Calculated properties

Q: What does PBE0-D3(BJ)//ωB97X-D3(BJ) give for gaseous Ta(SH)4 (name: tetrakis(sulfanyl)tantalum) (remark: not checked against measurements; a ground state's spin is unsure)?
A: The adiabatic electron affinity (EA_a) is 1.38 eV and the anion VDE is 1.72 eV.

Q: What does r²SCAN-D4//ωB97X-D3(BJ) give for gaseous Hf(SiH3)(OMe)3 (name: trimethoxo(silyl)hafnium) (remark: not checked against measurements; the ion is at best metastable; a dipole-bound anion wouldn't show in this basis)?
A: The adiabatic electron affinity (EA_a) is -0.11 eV.

Task: estimate the PBE0-D3(BJ)//ωB97X-D3(BJ) result for gaseous RuCpH (name: (cyclopentadienyl)hydridoruthenium) (remark: not checked against measurements; a ground state's spin is unsure).
Answer: adiabatic electron affinity (EA_a) 0.55 eV and anion VDE 0.75 eV

Q: What does CCSD(T)//ωB97X-D3(BJ) give for gaseous GaMe2(OH) (name: hydroxodimethylgallium) (remark: not checked against measurements; the ion is at best metastable)?
A: The adiabatic electron affinity (EA_a) is -0.06 eV and the anion VDE is 0.79 eV.

Q: What does B2GP-PLYP-D3(BJ)//ωB97X-D3(BJ) give for gaseous CH2NMe2 (name: dimethylaminomethyl radical) (remark: the ion is at best metastable)?
A: The adiabatic electron affinity (EA_a) is -0.37 eV.

Task: estimate the PBE0-D3(BJ)//ωB97X-D3(BJ) result for gaseous GeH3(SiH3) (name: (silyl)germane) (remark: not checked against measurements; the ion is at best metastable).
Answer: adiabatic electron affinity (EA_a) -0.29 eV and anion VDE 0.96 eV

Task: estimate the r²SCAN-D4//ωB97X-D3(BJ) result for gaseous Mo(CO) (name: carbonylmolybdenum) (remark: not checked against measurements; a ground state's spin is unsure).
Answer: adiabatic electron affinity (EA_a) 0.76 eV and anion VDE 0.76 eV

Task: estimate the ωB97M-V//ωB97X-D3(BJ) result for gaseous NbO(OMe) (name: methoxooxoniobium) (remark: not checked against measurements; a ground state's spin is unsure).
Answer: adiabatic electron affinity (EA_a) 1.05 eV and anion VDE 1.25 eV

Q: What does ωB97M-V//ωB97X-D3(BJ) give for gaseous Mn(OH)(CO)2 (name: dicarbonyl(hydroxo)manganese) (remark: not checked against measurements; a ground state's spin is unsure; spin-contaminated)?
A: The adiabatic electron affinity (EA_a) is 1.24 eV.

Task: estimate the ωB97M-V//ωB97X-D3(BJ) result for gaseous CH3CHNHC(N(CH3)2)NCH(CH3)2 (remark: not checked against measurements).
Answer: adiabatic electron affinity (EA_a) 0.22 eV

Task: estimate the PBE0-D3(BJ)//ωB97X-D3(BJ) result for gaseous Cu(acac)(CNMe) (name: (acetylacetonato)(methyl isocyanide)copper) (remark: not checked against measurements; the ion is at best metastable; a dipole-bound anion wouldn't show in this basis).
Answer: adiabatic electron affinity (EA_a) 0.07 eV

Task: estimate the PBE0-D3(BJ)//ωB97X-D3(BJ) result for gaseous Si(tBu)Cl2 (name: (tert-butyl)dichlorosilicon) (remark: this method's mean absolute error is over its lab check's limit).
Answer: adiabatic electron affinity (EA_a) 2.10 eV